Simulation summary

In2HfF6 (space group P-3m1) by HSE06 => computed 1L band gap 4.80 eV
KBiHg₂Br₈ (space group P1̄) by HSE06 => computed 1L band gap 3.57 eV
ZrGeF₆ (space group Cmme) by r2SCAN+rVV10 => computed 1L band gap 5.03 eV, computed lowest single-layer direct bandgap 5.06 eV
Ca2FeO3Br (space group P4/nmm) by HSE06 => computed 1L band gap 3.88 eV
TlMnGe2Cl8 (space group P-1) by HSE06 => computed 1L band gap 1.96 eV
ZrTiSe₄ (space group C2/m) by HSE06 => computed 1L band gap 0.57 eV
BaYbI₄ (space group P2/m) by HSE06 => computed 1L band gap 2.95 eV
SrNiC (space group P4/nmm) by r2SCAN+rVV10 => computed 1L band gap 0.00 eV
In2ZrF6 (space group C2/m) by r2SCAN+rVV10 => computed 1L band gap 3.93 eV, computed lowest single-layer direct bandgap 4.28 eV
MgPTe₃ (space group C2/m) by HSE06 => computed 1L band gap 1.68 eV
Ce₂NI₃ (space group C2/m) by HSE06 => computed 1L band gap 1.69 eV
SrCdSbBr (space group R3̄m) by HSE06 => computed 1L band gap 1.18 eV
C₆H₅AgN₂O₂S (space group P2₁/c) by HSE06 => computed 1L band gap 3.42 eV
BaSr2Al2 (space group Cmc21) by r2SCAN+rVV10 => computed 1L band gap 0.00 eV
silver tetrachloroaurate (space group C2/c) by HSE06 => computed 1L band gap 2.16 eV
RhAsS₄ (space group C2/m) by HSE06 => computed 1L band gap 1.78 eV
Ca₂Al₂Se₅ (space group P3̄m1) by HSE06 => computed 1L band gap 1.81 eV
AgScP2S6 (space group P-31c) by HSE06 => computed 1L band gap 3.07 eV
Cu₂Sb₂S₅ (space group C2/m) by r2SCAN+rVV10 => computed 1L band gap 0.00 eV
bismuth oxide (space group Pbcn) by HSE06 => computed 1L band gap 3.98 eV
Ni(IO₃)₂·2H₂O (space group Pbca) by HSE06 => computed 1L band gap 4.76 eV
vanadium(II) bromide (space group P3̄m1) by HSE06 => computed 1L band gap 4.18 eV
CaGeBr₄ (space group C2) by HSE06 => computed 1L band gap 3.84 eV
CrSb₂S₄Br (space group C2/m) by HSE06 => computed 1L band gap 1.98 eV
KVOBr₄ (space group C2) by HSE06 => computed 1L band gap 1.84 eV
Sn3GeBr8 (space group R-3m) by HSE06 => computed 1L band gap 2.90 eV
La₂Hf₂O₅Te₂ (space group I4/mmm) by r2SCAN+rVV10 => computed 1L band gap 1.95 eV, computed single-layer band gap including spin-orbit interaction 1.67 eV
Mn3VCl8 (space group R-3m) by HSE06 => computed 1L band gap 3.87 eV
bismuth oxyiodide (space group P4/nmm) by HSE06 => computed 1L band gap 2.34 eV
TaS₂BrCl (space group P1̄) by HSE06 => computed 1L band gap 2.61 eV
InTe (space group P63/mmc) by HSE06 => computed 1L band gap 2.34 eV
GdHCl₂ (space group P6₃/mmc) by HSE06 => computed 1L band gap 5.65 eV